First-principles data

We ran PBEsol on CsRb4I2Cl3 [Immm] and found that its one-third of the trace of the high-frequency dielectric tensor is 2.629 and its directionally averaged long-wavelength refractive index is 1.621.
We ran PBEsol on AgLi4NBr2 [R-3m] and found that its Debye temperature Θ_D from the average sound velocity is 271.9 K.
We ran HSE06 on HfV5 [Cmmm] and found that its V/N is 14.7 Å³ per atom.
We ran PBEsol on Ge2CdS2Te [P3m1] and found that its density is 5.738 g/cm3, its average nearest-neighbor distance is 2.694 Å, its lattice parameter a is 3.959 Å, its c lattice constant is 9.579 Å and its average nearest-neighbor distance at the 3-coordinate Cd site is 2.629 Å.